Simulation summary

tetragonal LaRh$_2$NiB (lanthanum rhodium nickel boride) (space group P4/mmm), on the lattice of ScRh2NiB by LDA → near-Fermi-level density of states (DOS, window half-width ≈ 0.2 eV) 0.147 states/eV per atom, largest local magnetic moment (spin contribution) 0.000 μ_B
Al3InSe8 (space group Cm) by HSE06+D3(BJ) → computed VBM–CBM gap 1.18 eV